At the GGA-PBEsol level, ordered CdSe0.5Te0.5(110) (I-42d, tetragonal) (6.7 Å slab) shows a CBM depth below vacuum of 4.0 eV. At the r2SCAN+D4 level, a nanosheet of PH4I (P4/nmm, tetragonal) (number of layers: 2) shows an E_vac − E_VBM of 6.8 eV. At the GGA-PBEsol level, TiRhAs (F-43m) shows a C44 of 76.17 GPa, a Poisson's ratio (Hill) of 0.345, a longitudinal sound speed in the polycrystalline material of 5.778 km/s, a transverse elastic wave velocity in the polycrystal of 2.812 km/s and a Debye temperature from elastic constants of 369.7 K. At the HSEsol level, PdPt2RhSc4 (R-3m, rhombohedral) shows an average DOS within approximately ±0.4 eV of the Fermi level of 0.450 states/eV per atom. According to vdW-DF2, a neutral Mg interstitial in Mg2Sc2Cu (I4/mmm) (25-atom cell, from the pure elements) (remark: doubtful: it includes the strain energy of another functional's geometry) has a defect formation energy of 2.1 eV. At the GGA-PBEsol level, ordered Rb2Al1.5In0.5Ga (Imm2, orthorhombic) shows a mixing energy relative to Rb4Al5In and Rb4InGa5 in the Imm2 structure of -16.14 meV per atom. At the r²SCAN level, In at the Si position in reidite (ZrSiO4) (1/10 substitution) shows an a of 4.791 angstrom, a unit-cell parameter c of 10.55 angstrom, an average nearest-neighbor distance at the 4-coordinate dopant site of 2.014 angstrom and a per-atom volume change ΔV/V0 of 2.401 %. At the optPBE-vdW level, a neutral Zn vacancy in CaLa2Zn (P4/mmm) (32-atom cell, from the pure elements) (remark: doubtful: it includes the strain energy of another functional's geometry) shows a defect formation energy of 1.5 eV.